| crystal | system | theory | remark | isotropic ²⁷Al HFCC [MHz] | axial part b of the aluminum-27 hyperfine interaction (A∥ = A_iso + 2b) [MHz] |
|---|---|---|---|---|---|
| wurtzite AlN | Al-site vanadium, charge +1, spin 1/2, about Cs symmetry, nucleus: Al with 4 N at 1.87 to 1.93 Å, 3.07 Å from the atom with the most spin, mean of 2 alike | PBEsol on HSE06 geometries | not a gapped ground state in this method; sensitive to the k-mesh; the isotropic part lacks core polarization | 15.3 | 1.10 |
| alpha-Al2O3 | Al-site Nb, charge +1, spin 1/2, about C1 symmetry, nucleus: Al with 6 O at 1.85 to 1.98 Å, 3.59 Å from the atom with the most spin | DFT-HSE06 | the isotropic part lacks core polarization | 12.4 | 1.02 |